DFT results

## rhombohedral ClO<sub>3</sub>F (space group R3m, #160)
r²SCAN+rVV10 results
total magnetic moment per atom: 0.00 μB per atom